With r²SCAN, we obtain for ReB2-type MnB2 (P6_3/mmc, no. 194) a density of 5.51 g/cm³, an energy above competing phases of 109 meV/atom, a cohesive energy of 5.41 eV/atom and a states at Fermi level of 0.23 per eV per atom. In the lab, MnB2 (hexagonal, P6/mmm) shows a density of 5.3 g/cm³ (298 K).

Calculations on Li2Hf3N4 (Immm, no. 71) with r²SCAN yield a volume of 12.1 Å³ per atom.

Calculations on Bi3CuO6 (P2/m) with r2SCAN+U yield a calculated least direct gap of 0.76 eV.

With r²SCAN, we obtain for Li2PtGa (F-43m, no. 216) a net magnetic moment of 0.00 μB per atom.